Computed values

[r²SCAN] Zr2TiGeO8 (010) (space group No. 44), 9.9 Å thick film: surface formation energy = 0.90 J/m²
[SevenNet-0 (machine-learned potential)] calcium scandium copper oxide (Ca2ScCuO6) (space group No. 225): volume per atom = 11.9 Å3/atom
[BEEF-vdW] W-Pt-Ni compound WPt2Ni2 (space group No. 12) (remark: doubtful: it includes the strain energy of another functional's geometry): formation enthalpy = -0.18 eV per atom
[HSE] manganese silver aluminum sulfide (Mn2Ag2AlS6), (010) surface slab, ≈10-Å-thick layer with the outermost S substituted by Te, indices in the ordered crystal's lattice basis: magnetic moment = 0.45 μ_B/atom
[r2SCAN+rVV10] CoCl3 (space group P-31m), sheet, 1 layer: CBM depth below vacuum = 5.35 eV
[LDA] hexagonal La2O2S (11-20) (space group No. 164), 8.0 Å thick film: CBM depth below vacuum = 2.00 eV
[HSE] calcium vanadium oxide (Ca2VO4) (space group No. 55), (010) surface, 13.7 Å thick film: calculated band gap = 3.21 eV
[r²SCAN] TiGa2, (001) film, about 12 Å thick: work function Φ = 4.11 eV